According to GGA-PBEsol, MgZnPb$_{2}$Bi$_{4}$ in P4/mmm (1/1 superlattice) has a formation enthalpy of 0.0 eV atom⁻¹.

According to DFT-LDA, CsKAgF5 in Pmm2 (2 + 2 superlattice) (remark: doubtful: it includes the strain energy of another functional's geometry) has a formation enthalpy of -2.2 eV atom⁻¹.

According to r²SCAN, Zr3AlB in Pm-3m has a formation enthalpy of -0.4 eV atom⁻¹.

At the rev-vdW-DF2 level, LuScH2Br4 in P-6m2 (superlattice with 1/1 periodicity) shows a calculated energy gap of 2.7 eV.

At the r2SCAN+D3(BJ) level, Ag2AlGaO4 in R-3m (1 + 1 superlattice) shows a volume per atom of 11 Å^3/atom.

According to MACE-MPA-0 (machine-learned potential), HfTiAg$_{2}$ in P2$_{1}$/m (2/2 superlattice) (remark: doubtful: it relaxed to a cell whose proportions differ from the given one's by over 8%) has a formation enthalpy of -0.1 eV atom⁻¹.

According to SevenNet-0 (machine-learned potential), Co$_{2}$Cu in I4/mmm (remark: doubtful: it relaxed to a cell whose proportions differ from the given one's by over 8%) has a volume per atom of 11 Å^3/atom.

According to sX-LDA, a sheet of Te2As2S has an EA of 4.2 eV.

According to optPBE-vdW, Co$_{2}$GaGe in Fm$\bar{3}$m has a formation enthalpy of -0.1 eV atom⁻¹.

At the GGA-PBEsol level, SrLiCuO$_{2}$ in P$\bar{4}$m2 (2/2 superlattice) (remark: doubtful: two programs disagree under PBEsol) shows a hole conductivity effective mass (directional harmonic mean) of 1.110 m0.

At the GGA-PBEsol level, Ta$_{2}$Mo$_{3}$W$_{3}$ in Pmmm (1/1 superlattice) shows a volume per atom of 16 Å^3/atom.

At the SevenNet-l3i5 (machine-learned potential) level, CaAuZn in Pnma shows a formation enthalpy of -0.6 eV atom⁻¹.

At the GGA-PBEsol level, TiCoSi in Pnma shows a formation enthalpy of -0.9 eV atom⁻¹.

At the WC level, LaYMgAl in P4mm (remark: doubtful: it includes the strain energy of another functional's geometry) shows a formation enthalpy of -0.2 eV atom⁻¹.

According to r²SCAN, Sr$_{4}$CdInSi$_{2}$ in Pmm2 (2/2 superlattice) has an average distance d$_{avg}$ from Cd to the 2 nearest atoms of 2.712 angstrom.

At the PET-OMat-S (machine-learned potential) level, MgFePdPt in Pmmm (1 + 1 superlattice) shows a formation enthalpy of -0.4 eV atom⁻¹.

According to r²SCAN, NbVC$_{2}$ in P4/mmm (1/1 superlattice) has a volume per atom of 10 Å^3/atom.

According to optB86b-vdW, Sc$_{2}$RuCu in Fm$\bar{3}$m (remark: doubtful: it includes the strain energy of another functional's geometry) has a formation enthalpy of -0.5 eV atom⁻¹.

At the r²SCAN level, Ba$_{2}$Co$_{3}$Rh$_{3}$Pb$_{4}$ in P6/mmm (1/1 superlattice) (remark: doubtful) shows a density of states N(E) averaged over approximately E$_{F}$ ± 0.4 eV of 0.589 states/eV per atom, a near-E$_{F}$ spin polarization of -29.16 % and a max. atomic spin moment m$_{s}$ of 1.336 Bohr magnetons.

According to r²SCAN, Sr2CaIn2Sb4 in C2/m has a formation enthalpy of -0.8 eV atom⁻¹.

At the r²SCAN level, Fr$_{2}$ZnCdAs$_{2}$ in P$\bar{6}$m2 (1/1 superlattice) shows a formation enthalpy of -0.5 eV atom⁻¹.

At the r²SCAN level, RhSnS in P2$_{1}$/c shows a formation enthalpy of -0.6 eV atom⁻¹.

At the GGA-PBEsol level, Zr$_{2}$Ti$_{2}$IrCu in Pmm2 (2/2 superlattice) shows a density of states N(E) averaged over approximately E$_{F}$ ± 0.4 eV of 0.840 states/eV per atom.

According to HSE, Sr$_{3}$CaAg$_{2}$Sb$_{2}$ in P$\bar{4}$m2 has a volume per atom of 30 Å^3/atom.